Simulation summary

| Crystal | Case | Theory | Remark | Principal ¹⁴N hyperfine value (smallest in size) [MHz] | Principal ¹⁴N hyperfine value (middle in size) [MHz] | Principal ¹⁴N hyperfine value (largest in size) [MHz] | Core-polarization part of the isotropic ¹⁴N hyperfine coupling [MHz] |
|---|---|---|---|---|---|---|---|
| c-BN | (C_N–C_N) defect complex, charge -1, spin 1/2, about C2v symmetry, nucleus: N with 4 B at 1.56 to 1.59 Å, 2.58 Å from the atom with the most spin, mean of 2 alike | HSE06 | - | 4.97 | 5.02 | 11.4 | -1.90 |
| AlN | (N_i–N_i) defect complex, charge +1, spin 1/2, about C1 symmetry, nucleus: N with 1 N at 1.39 Å and 3 Al at 1.88 to 1.97 Å, 2.38 Å from the atom with the most spin | HSE06 | - | 0.36 | 0.48 | 10.8 | -2.63 |
| GaN | Ir_i center, charge 0, spin 1/2, about Cs symmetry, nucleus: N with 4 Ga at 1.91 to 2.06 Å and 1 Ir at 2.44 Å, 2.44 Å from the atom with the most spin | HSE06 | - | -1.21 | -1.45 | 7.13 | -2.49 |
| β-N4Si3 | Pb_Si center, charge -1, spin 1/2, about Cs symmetry, nucleus: N with 2 Si at 1.66 Å and 1 Pb at 2.12 Å, 2.12 Å from the atom with the most spin | HSE06 | this charge is never the stable one | 48.5 | 48.5 | 65.3 | -4.67 |